compound & symmetry & case & method & remark & result & measured \\
\hline
K₂CdGeTe₄ & C2/c & temperature: 300 & Boltzmann equation in PET-MAD, on a structure that the potential relaxed and DFT didn't & - & avg. phonon linewidth/frequency (300 K, BTE, ML potential) 8.08 % & - \\
(001)-oriented TaNiPt₂ surface & I4/mmm & spin polarization neglected & r2SCAN meta-GGA & - & electron work function 4.62 eV & - \\
ZnBe5Te6 & P3m1 & - & r2SCAN meta-GGA & - & G 38 GPa; modulus of elasticity in tension 94 GPa & - \\
MgGa2GeSb4 & I-42m & - & r2SCAN+rVV10 & - & density 5.05 g/cc; decomposition energy ΔE_d (compound minus competing phases) 57 meV atom⁻¹; cohesive energy (E_coh) 3.04 eV/atom & - \\
Zn₅BeSe₄Br₄ & Cmm2 & - & r2SCAN meta-GGA & - & electron effective mass m* 0.29 m₀ & - \\
MoCrAlB2 & Cmcm & - & r2SCAN meta-GGA & - & magnetic moment 0.00 μ_B/atom & - \\
YBiZrO4Cl2 & I4mm & - & HSE06 with spin-orbit coupling & - & HSE06+SOC band gap indirectness (E_dir − E_g) 0.60 eV; valley splitting Δ_v of the valence band edge at the HSE06 level 0.000 meV; Rashba-like share of the spin pattern at the bottom of the conduction band (HSE06 hybrid functional) 100 % & - \\
BeSiN₂ & Pmc2₁ & - & TASK & - & computed TASK band gap indirectness (E_dir − E_g) 0.57 eV & - \\
Ba₂ThTe₄ & Pbam & temperature: 900, bands: hse06, carriers: electrons, doping: 19 & phonons at Γ and the response to a field (r2SCAN+rVV10) & - & static dielectric constant used in AMSET 12.9; effective polar phonon energy 17 meV & - \\
MgFe₂PtO₆ & R3 & double counting: following, bands: pbesol, kelvin: 600, wavelength: 633 & PBEsol+DMFT at 600 K with no U on the anions, paramagnetic, at long wavelengths & - & n(ω→0) from DMFT 2.36 & - \\
AgAuI₂ & Ibam & - & HSEsol & - & optical dielectric constant 4.43; wavenumber of the lowest optical phonon at the Γ point 25 cm⁻¹; highest zone-centre phonon wavenumber with the longitudinal-optical (LO) correction 194 cm⁻¹ & - \\
(120)-oriented Ag₂NOF₇ surface & P2₁ & - & r2SCAN+rVV10 & - & surface energy σ 0.26 J/m2 & - \\
Nb4Sn & Cmmm & - & anisotropic Eliashberg theory in r2SCAN & - & anisotropic Eliashberg T_c (r2SCAN) 12.7 K & Nb0.8Sn0.2 (alloy, A15 (Cr3O type), Pm-3n): superconducting temperature = 5.6 K (highly disordered, fired at 1800 C for 3 h) \\
rhombohedral GeTe & - & - & r2SCAN+rVV10 & - & density 6.11 g/cc; decomposition energy ΔE_d (compound minus competing phases) 24 meV atom⁻¹; cohesive energy (E_coh) 3.31 eV/atom & density = 6.14 g/cm³, cohesive energy = 589 kJ/mol (heats of formation) \\
half-Heusler HfCoBi & F4̄3m & - & r2SCAN+rVV10 & - & E_form -0.34 eV/atom & - \\
Ir2P & Fm-3m & (210) surface & r2SCAN meta-GGA & - & electron work function 5.31 eV & - \\
Au₃Sn₅P₆ & I4̄3m & temperature: 600, bands: hse06, carriers: holes, doping: 19 & perturbation theory (r2SCAN) & - & high-frequency dielectric constant used as input to AMSET 21.8 & - \\
Rb7Na3Er4(IO3)F21 & R3 & - & the Bethe-Salpeter equation (on r2SCAN's bands) & - & BSE-calculated electron–hole binding energy of the lowest-lying spin-singlet exciton 2.152 eV; singlet–triplet energy gap ΔE_ST 981.9 meV; lowest bright exciton oscillator strength for optimally polarised light 0.2 per nm³; total oscillator strength f_tot of the first bright exciton 0.15 per nm³; E(first non-dark singlet) − E(S_1) 0.000 meV; splitting between the lowest singlet and the lowest bright exciton 0.000 meV & - \\
BaCu2SiTe4 & P3121 & temperature: 600, bands: hse06, carriers: electrons, doping: 19 & strained cells' stresses (r2SCAN+rVV10) & - & longitudinal elastic stiffness given to AMSET 72 GPa & - \\
Na₄TeO₅ & P1̄ & - & r2SCAN meta-GGA & - & DOS effective mass of electrons m_de 0.47 m₀; hole DOS mass 16.69 m₀; smallest vertical gap to the next band up among states near the conduction band edge 1.81 eV; minimum directional electron effective mass 0.44 m₀; heaviest principal electron mass 0.54 m₀; magnitude of the exchange splitting of the conduction band edge 0.00 eV & - \\
Li₄Al₃NbO₈ & R3m & - & r2SCAN meta-GGA & - & G 109 GPa; modulus of elasticity in tension 265 GPa & - \\
Zr3Nb2Sn3 & P63/mcm & - & r2SCAN meta-GGA & - & modulus of elasticity in tension 86 GPa & - \\
ordered Ta₀.₅Nb₀.₅Mo & Fm3̄m & - & r2SCAN meta-GGA & - & bulk modulus K 235 GPa & - \\
KMo₄O₆ & P4/mbm & - & r2SCAN meta-GGA & - & density 6.45 g/cc; decomposition energy ΔE_d (compound minus competing phases) -29 meV atom⁻¹; cohesive energy (E_coh) 5.59 eV/atom; D(E_F) 0.28 per eV per atom & - \\
Ge3SbTe2 & P-3m1 & - & G₀W₀@r2SCAN & - & hot-electron lifetime at 2 eV (G0W0) 13.1 fs; mean free path for inelastic scattering of 2 eV electrons at the G0W0 level 17.6 nm; mean free path for inelastic scattering of 5 eV electrons at the G0W0 level 2.8 nm; hot-hole lifetime at 2 eV (G0W0) 9.5 fs; G0W0 hole inelastic mean free path at 2 eV 8.9 nm & - \\
KPdTe & Pnma & - & GGA-PBEsol & - & density 5.02 g/cc; decomposition energy ΔE_d (compound minus competing phases) 42 meV atom⁻¹; D(E_F) 0.28 per eV per atom & - \\
Nd₁₀Bi₅O₁₁ & I4/m & - & r2SCAN+rVV10 & - & density 7.74 g/cc; decomposition energy ΔE_d (compound minus competing phases) 77 meV atom⁻¹; D(E_F) 0.21 per eV per atom & - \\
ScIrSb & F4̄3m & spin-orbit: if heavy & Ziman's formula (on r2SCAN's electron-phonon coupling, with PBEsol's spin-orbit correction) & - & temperature coefficient of the phonon-limited resistivity at room temperature (r2SCAN, with any spin-orbit correction) 0.358 % per K & - \\
RbBa₄Zr₄N₈F & I4/mmm & gap: G0W0, wavelength: 193, period: 100, width: 30, height: 150 & r2SCAN with the gap of G₀W₀@r2SCAN, with independent particles & - & index of refraction of the film at 193 nm 2.34; film k at 193 nm 1.22 & - \\
Hf₅B₂CTe₂ & R3̄m & - & r2SCAN meta-GGA & - & bulk modulus K 143 GPa & - \\
CaAs2O6 & C2/c & - & DD-r2SCANH with spin-orbit coupling & - & excess of the smallest direct bandgap over the fundamental bandgap at the DD-r2SCANH level 0.00 eV & - \\
(011̄2)-oriented 1T-MoS₂ surface & P3̄m1 & - & r2SCAN+rVV10 & perhaps lowered by a distortion & surface energy σ 0.27 J/m2 & - \\